Calculations on FeCoP [P-62m] with LDA (remark: doubtful: the average over energy may be far from the value at the Fermi level itself, and can even change the other way) yield a near-Fermi-level density of states (DOS, window half-width ≈ 0.4 eV) of 0.733 states/eV per atom and a near-EF spin polarization of -51.76 %.